Computed values

- MgIn2 (I4/mcm): HSE06 N(E) within ~0.2 eV of EF 0.392 states/eV per atom
- GaLaSeS (Pm): MACE-MPA-0 (machine-learned potential) bulk modulus B0 51 GPa
- GaAlIn2P2Sb2 (Cm), -1.6% isotropic strain within the (010) plane: TPSSh calculated band gap Eg 1.2 eV
- Al4V2Y (I4/mmm), using the YNb2Al4 cell parameters: mBEEF N(E) within ~0.2 eV of EF 0.582 states/eV per atom
- Pd2Ta (Immm), -0.75% isotropic strain within the (100) plane: SevenNet-l3i5 (machine-learned potential) (remark: without LO-TO splitting) highest phonon wavenumber at q = 0 (without LO–TO splitting) 204 cm-1
- Tl4SSe (C2/m): r2SCAN+rVV10 E_form -0.4 eV atom⁻¹
- B3AlP2As2 (R3m): r2SCAN N(E) within ~0.2 eV of EF 0.112 states/eV per atom
- NiNb2 (I4/mcm), +2.4% isotropic strain within the (100) plane: MACE-MPA-0 (machine-learned potential) energy difference ΔE with respect to the unstrained lattice 10.39 meV atom⁻¹, ⟨σ∥⟩ (tension positive) 4.166 GPa
- SnCaSi2O7 (C2): PBEsol (remark: without LO-TO splitting) highest phonon wavenumber at q = 0 (without LO–TO splitting) 1005 cm-1
- Zn2AuCa (R3m): HSE06 (remark: without LO-TO splitting) highest phonon wavenumber at q = 0 (without LO–TO splitting) 192 cm-1
- inverse spinel TiMg2O4 (Imma): HSE06+BSE exciton binding energy (lowest direct state) 1.021 eV, first bright exciton energy EX 3.438 eV, BSE refractive index at 589 nm 2.119; vs experimental value: TiMg2O4 (cubic, Fd-3m): refractive index = 1.959 (at 589 nm)
- Pd2YMg (P4/mmm): r2SCAN average volume per atom 19 Å3/atom